DFT results

Compound, Case, Functional, Remark, ΔE of ligand uptake [eV]
β-ZrF4 (-111) facet, "reaction Zr* + F* + Si(CH3)3(OCH3)(g) → Zr(OCH3)* + SiF(CH3)3(g) at a top Zr atom (originally bonded to 6 F), 1.80 nm^2 surface supercell", r2SCAN+rVV10, not checked against measurements, -0.45
amorphous GaF3, "reaction Ga(hfac)* + F* + Hhfac(g) → Ga(hfac)2* + HF(g) at a top Ga atom (originally bonded to 5 F), 1.39 nm^2 surface supercell", HSE06-D3(BJ)//r2SCAN+rVV10, not checked against measurements; crowded by its periodic images; one site of one small amorphous model, 0.20
amorphous AlOF, "reaction Al(acac)* + F* + Hacac(g) → Al(acac)2* + HF(g) at a top Al atom (originally bonded to 4 F and 2 O), with surface reconstruction, 1.39 nm² surface cell", RPBE//r2SCAN+rVV10, not checked against measurements; a state may be metastable; one site of one small amorphous model, 1.75
"surface-fluorinated wurtzite ZnO(10-10), θ(F) = 11.9 nm⁻²", "reaction Zn(C2H5)* + F* + Zn(C2H5)2(g) → Zn(C2H5)2* + ZnF(C2H5)(g) at a top Zn atom (originally bonded to 4 F and 1 O), 1.34 nm^2 surface supercell", HSE06-D3(BJ)//r2SCAN+rVV10, "not checked against measurements; a state may be metastable; the surface is metastable, as it has a lower form", 0.37
InF3(01-12) surface, "reaction In(CO)* + CO(g) → In(CO)2* at a top In atom (originally bonded to 6 F), 1.17 nm^2 surface supercell", HSE06-D3(BJ)//r2SCAN+rVV10, not checked against measurements; a state may be metastable, 1.13
chlorinated (-111)-oriented slab of monoclinic HfO2 with 9.2 × 10¹⁴ chlorine atoms per cm², "reaction Hf(N2H4)* + N2H4(g) → Hf(N2H4)2* at a top Hf atom (originally bonded to 4 O and 3 Cl), 1.31 nm^2 surface supercell", r2SCAN+rVV10, not checked against measurements; includes the strain of a crowded layer; may include a rearrangement of the surface, -1.17
NiCl2(10-14) with one added NiCl2 unit, "reaction Ni(acac)* + Cl* + Hacac(g) → Ni(acac)2* + HCl(g) at the added Ni atom (originally bonded to 4 Cl), 1.44 nm² cell", ωB97M-V//r2SCAN+rVV10, not checked against measurements, -0.36
pristine rutile TiO2(110), "reaction Ti* + H(Me2amd)(g) → Ti(Me2amd)* + H* (on O) (Me2amd = N,N'-dimethylacetamidinate) at a top Ti atom (originally bonded to 5 O), 1.15 nm^2 surface supercell", RPBE//r2SCAN+rVV10, not checked against measurements; sensitive to the slab's thickness, -0.31
clean amorphous Al2O3 surface, "reaction Al* + H(Me2amd)(g) → Al(Me2amd)* + H* (on O) (Me2amd = N,N'-dimethylacetamidinate) at a top Al atom (originally bonded to 3 O), 1.11 nm^2 surface supercell", ωB97M-V//r2SCAN+rVV10, not checked against measurements; one patch of a glass that a learned potential made, -2.83
bare monoclinic HfO2(-111), "reaction Hf(OCH3)3* + CH3OH(g) → Hf(OCH3)4* + H* (on O) at a top Hf atom (originally bonded to 6 O), 1.31 nm² cell", r2SCAN+rVV10, not checked against measurements; a state may be metastable, -0.93
amorphous HfF4, "reaction Hf* + F* + Hhfac(g) → Hf(hfac)* + HF(g) at a top Hf atom (originally bonded to 6 F), 1.39 nm^2 surface supercell", ωB97M-V//r2SCAN+rVV10, not checked against measurements; one site of one small amorphous model, -0.68
six-coordinated surface site of ScF3(100), "reaction ScCl* + F* + SiCl4(g) → ScCl2* + SiFCl3(g) at a top Sc atom (originally bonded to 6 F), 1.62 nm^2 surface supercell", ωB97M-V//r2SCAN+rVV10, not checked against measurements, -0.49